DFT results

* N2H8MnCl6 (I4/m): r2SCAN+U+rVV10 shifted to the HSE06 gap static refractive index n(0) 2.01, high-frequency dielectric constant 4.03, 589 nm refractive index 2.25, static electronic birefringence 0.023, birefringence at 589 nm 0.002, absorption threshold for vertical transitions at α = 1 μm⁻¹ 2.39 eV
* copper(I) bromide (P6_3/mmc): r2SCAN shifted to the HSE06 gap static refractive index n(0) 2.22, high-frequency dielectric constant 4.91, 589 nm refractive index 2.44, static electronic birefringence 0.274, birefringence at 589 nm 0.488, absorption threshold for vertical transitions at α = 1 μm⁻¹ 2.18 eV [expt.: CuBr (F-43m): electronic permittivity = 4.08 (square of refractive index); CuBr (zincblende, F-43m): refractive index = 2.092 (at 656 nm)]
* Sr2OI2 (Ibam): r2SCAN+rVV10 shifted to the HSE06 gap static refractive index n(0) 1.95, high-frequency dielectric constant 3.78, 589 nm refractive index 2.00, static electronic birefringence 0.022, birefringence at 589 nm 0.022, Abbe number (νd) 27
* MgRbCs2Cl5 (Immm): r2SCAN+rVV10 shifted to the HSE06 gap static refractive index n(0) 1.62, high-frequency dielectric constant 2.63, 589 nm refractive index 1.64, static electronic birefringence 0.018, birefringence at 589 nm 0.019, Abbe number (νd) 50
* PuPbRb2Br8 (P2/m): r2SCAN+rVV10 shifted to the HSE06 gap static refractive index n(0) 1.93, high-frequency dielectric constant 3.74, 589 nm refractive index 1.89, static electronic birefringence 0.118, birefringence at 589 nm 0.403, absorption threshold for vertical transitions at α = 1 μm⁻¹ 1.37 eV
* LaCrAs2O8 (P-3m1): r2SCAN+U shifted to the HSE06 gap static refractive index n(0) 1.82, high-frequency dielectric constant 3.32, 589 nm refractive index 1.85, static electronic birefringence 0.032, birefringence at 589 nm 0.032, Abbe number (νd) 41
* PdKRbS2 (Imm2): r2SCAN+rVV10 shifted to the HSE06 gap static refractive index n(0) 2.26, high-frequency dielectric constant 5.12, 589 nm refractive index 2.44, static electronic birefringence 0.620, birefringence at 589 nm 0.837, absorption threshold for vertical transitions at α = 1 μm⁻¹ 2.89 eV
* Cm(CN2)Cl (P21/m): r2SCAN shifted to the HSE06 gap static refractive index n(0) 2.11, high-frequency dielectric constant 4.46, 589 nm refractive index 2.16, static electronic birefringence 0.413, birefringence at 589 nm 0.451, Abbe number (νd) 33
* MnCoNaCl6 (C2/c): r2SCAN+U shifted to the HSE06 gap static refractive index n(0) 1.92, high-frequency dielectric constant 3.67, 589 nm refractive index 2.05, static electronic birefringence 0.276, birefringence at 589 nm 0.555, absorption threshold for vertical transitions at α = 1 μm⁻¹ 1.85 eV
* barium orthotitanate (I4/mmm): r2SCAN shifted to the HSE06 gap static refractive index n(0) 2.11, high-frequency dielectric constant 4.46, 589 nm refractive index 2.18, static electronic birefringence 0.054, birefringence at 589 nm 0.057, Abbe number (νd) 23 [expt.: Ba2TiO4 (P21/c): refractive index = 1.954 (at 589 nm, greatest principal value)]
* Cr3ScMg2S8 (R-3m): r2SCAN shifted to the HSE06 gap static refractive index n(0) 2.52, high-frequency dielectric constant 6.33, 589 nm refractive index 2.71, static electronic birefringence 0.034, birefringence at 589 nm 0.039, Abbe number (νd) 9.0
* Gd3NpO4Br4 (Amm2): r2SCAN+rVV10 shifted to the HSE06 gap static refractive index n(0) 2.03, high-frequency dielectric constant 4.12, 589 nm refractive index 2.07, static electronic birefringence 0.087, birefringence at 589 nm 0.099, Abbe number (νd) 30
* GeVI4 (C2/m): r2SCAN+U+rVV10 shifted to the HSE06 gap static refractive index n(0) 2.49, high-frequency dielectric constant 6.18, 589 nm refractive index 2.69, static electronic birefringence 0.126, birefringence at 589 nm 0.181, absorption threshold for vertical transitions at α = 1 μm⁻¹ 2.86 eV
* TmSI (Pmmn): r2SCAN+rVV10 shifted to the HSE06 gap static refractive index n(0) 2.18, high-frequency dielectric constant 4.76, 589 nm refractive index 2.28, static electronic birefringence 0.093, birefringence at 589 nm 0.118, Abbe number (νd) 15
* Er2TbSmN4 (P2/m): r2SCAN shifted to the HSE06 gap static refractive index n(0) 3.18, high-frequency dielectric constant 10.1, 589 nm refractive index 2.88, static electronic birefringence 0.017, birefringence at 589 nm 0.012, absorption threshold for vertical transitions at α = 1 μm⁻¹ 1.07 eV
* SnOsTaLi (F-43m): r2SCAN shifted to the HSE06 gap + SOC static refractive index n(0) 4.25, high-frequency dielectric constant 18.1, 589 nm refractive index 5.71, absorption threshold for vertical transitions at α = 1 μm⁻¹ 1.88 eV, calculated offset of the absorption onset above the band gap 0.74 eV, absorption threshold for vertical transitions at α = 10 μm⁻¹ 1.90 eV